Simulation summary

InAlP2 (P-4m2) with Be on 12.5% of the In sites (1.4×10²¹ cm⁻³), ordered alloy, periodic array of neutral dopants, at the undoped r2SCAN lattice, no spin-orbit coupling / LAK on r²SCAN geometries (remark: not checked against measurements) / separation above the conduction band edge of the valley at 0.21 of the way from Γ to Z, undoped host: 0.137 eV / doping-induced change in the separation from the CB minimum of the conduction valley at 0.21 along Γ→Z: -0.029 eV / separation of the R conduction valley above the conduction band edge in the pristine host: 0.324 eV / doping-induced change in the R conduction-valley energy relative to the CBM: -0.030 eV
H$_{2}$* → 2 H* on Al-terminated Al$_{3}$Ta(110) with 8.6 Cl atoms per nm² preadsorbed, periodic surface cell of 1.4 square nanometres / harmonic transition-state theory on RPBE//rev-vdW-DF2 (remark: the layer has a lower arrangement that the search missed; the surface itself rearranges; may include a further rebuilding of the surface; the saddle is mainly another motion than the bond's breaking) / base-10 logarithm of the reaction probability per incident gas molecule at 300 °C, if not blocked by the layer: -10.0
AlN (space group P63mc), interstitial Li at the threading screw (c-type) dislocation, Burgers vector [0001], line along [0001], lowest core structure found, one defect per 10.0 Å of line / HSE06 on r²SCAN geometries (remark: the same calculation in r2SCAN missed its lab check in Si; the core shifts or is rebuilt, so it depends on the defects' spacing) / binding energy to the dislocation (positive = attractive) at a Fermi level 1.8 eV above the VBM: 2.78 eV / binding energy to the dislocation (positive = attractive) at a Fermi level 3.94 eV above the VBM: 4.19 eV
(101) face of low cristobalite (SiO$_{2}$) bearing 4.9 Cl atoms per nm², etch step (*O)3SiCl + HF(g) + HF(g) → (*O)2SiClF + *OH + HF(g) (HF breaking the Si-O back bond, with a second HF as the proton's relay), lateral cell size: 1.63 nm² / HSE06-D3(BJ)//r²SCAN+rVV10 with a CCSD(T) cluster correction (remark: not checked against measurements; a better way to the gas may need less) / energy required to desorb the volatile reaction product: 0.15 eV
bare W(110) surface, reaction NH3 → NH2* + H* (dissociative adsorption), 1.13 nm² simulation cell / r²SCAN+rVV10 (remark: this method missed its lab check on barriers) / forward reaction barrier from the adsorbed state: 0.86 eV / relative energy of the transition state (zero = separated reactants): -0.48 eV / reverse barrier height E$_{b}$,rev: 1.82 eV
CH$_{3}$O on PF$_{3}$-precovered Rh(111) (3.0 PF$_{3}$/nm²), periodic surface cell of 1.01 square nanometres / rev-vdW-DF2 / adsorbate net charge from Bader charge analysis: -0.37 e / adsorption-induced work function change: -0.39 eV / ω$_{max}$ of the adsorbate (harmonic): 3031 cm^-1
antipolar Pbca-HfO$_{2}$ with 9.38% of the host cations replaced by gallium and 9.38% by vanadium, stress-free, Hf$_{26}$Ga$_{3}$V$_{3}$O$_{64}$ SQS supercell, one configuration / r²SCAN+rVV10 / effective coordination number of O: 3.2 / average bond length l$_{av}$ of O: 2.078 angstrom
(0001)-oriented β-Si$_{3}$N$_{4}$ with 6.0 NH$_{2}$ and 6.0 NH surface species per nm², band of the N-H stretch of hydrogen-bonded NH2 bonded to Si (the higher in wavenumber of 2 such; one mode per cell) at the reacting site after the step N-HfCl(NH2)2* + NH3 → N-Hf(NH2)3* + HCl (earlier: HfCl4 binds at N-H and loses Cl as HCl, then NH3 replaces the grafted group's Cl with NH2, releasing HCl (twice)), slab model with a cell area of 1.5 nm² / rev-vdW-DF2 (remark: such values missed their lab check in r2SCAN+rVV10; the product may have lower forms) / harmonic vibrational frequency: 3222 cm^-1
an extra O atom in amorphous Ti42Si8N50, in one cell, at the most stable site, with nearby atoms Si 1.64, Ti 2.10, Ti 2.21 Å away, without zero-point energy / PBEsol on rescaled r²SCAN geometries (remark: not checked against measurements; a most stable site has a host atom moved to another place, and a lower one may have been missed; a learned potential made the glass) / solution energy E$_{sol}$ at the lowest-energy site (per atom, referenced to triplet O$_{2}$ gas): -5.04 eV
(010)-oriented β-Ga$_{2}$O$_{3}$ with a hydroxylated surface (terminal OH: 5.8 × 10¹⁴ cm⁻², bridging OH: 5.8 × 10¹⁴ cm⁻²), Ga atom (in C2H6GaO; bonded to O and C, and to 2 O of the surface) of the adsorbed product of the step O-GaMe2* + N2O → O-GaMe(OMe)* + N2 (earlier: GaMe3 binds at O-H and loses Me as CH4), adsorbed at a surface density of 0.73 × 10¹⁴ per cm² / PBEsol ΔSCF on r²SCAN+rVV10 geometries (remark: not checked against measurements; the product may have lower forms) / shift in gallium 2p3/2 core-electron binding energy (ΔCEBE) from Ga bonded to 3 C in the free Ga(CH₃)₃ molecule: -0.25 eV
reaction Ru(tmm)(CO)3* → Ru(CO)3* + tmm* on Al-terminated RuAl(100) precovered with 14.9 Al per nm², 1.61 nm² cell, tmm: trimethylenemethane / RPBE//rev-vdW-DF2 (remark: the barrier may be far too high, as the path may not begin at the reactant's lowest pose; the surface itself rearranges; the layer is metastable; the path may rise further; only an estimate, as no saddle converged) / E$_{TS}$ relative to the gas-phase reactant: 1.15 eV
formation of NH$_{2}$* and H* from adsorbed NH$_{3}$ on (010)-oriented ScSi with Sc/Si surface termination (Miller indices for c < a < b) / rev-vdW-DF2 (remark: this method missed its lab check) / E$_{TS}$ − E$_{IS}$, with the adsorbed reactant as initial state: 1.08 eV / E$_{TS}$ relative to the gas-phase reactant: 0.05 eV